{"formula": "Pt4CuAg", "sg": "I-4m2", "xc": "r2SCAN", "remark": "doubtful: it includes the strain energy of another functional's geometry", "E_mix (ref. Pt2Ag and Pt2Cu, both Fd-3m) [meV/atom]": 5.547}